First-principles data

Within r²SCAN, a phosphorus–hydrogen defect pair (P_{Si}–H_{i}) in tetragonal hafnium orthosilicate (space group I4_1/amd, No. 141) (remark: some electrons of P_Si–H_i(-4) may be the host's own) is found to have a metastable transition level ε(-3/-4) measured from the VBM of 5.24 eV.